Computed values

Formula  Symmetry  Case  Theory  Result  measured
pyrite-type PdS2  -  -  PET-OMat-S (machine-learned potential)  formation energy -0.23 eV/atom  PdS2 (Pbca): formation enthalpy -78.211 kJ/mol (298 K)
S2 Sn1  I-42d, No. 122  -3% isotropic strain within the (100) plane  DFT-LDA  mean atomic volume 24.2 Å^3/atom  -